Compound & Case & Functional & Remark & ΔΔE_ads vs. clean surface (positive = weaker binding) [eV] \\
\hline
Al(CH$_{3}$)$_{2}$ adsorbed on Al-terminated RuAl(100) precovered with 2.5 (EtCp) per nm² & 1.61 nm² cell & r2SCAN+rVV10//rev-vdW-DF2 & the same calculation in rev-vdW-DF2 missed its lab check on clean surfaces; the layer rearranges into a higher form than its reference, and a lower one may exist; an adsorbed state may be short-lived; the search may have missed a lower arrangement of the layer; the clean surface's cell may differ in width & 0.52 \\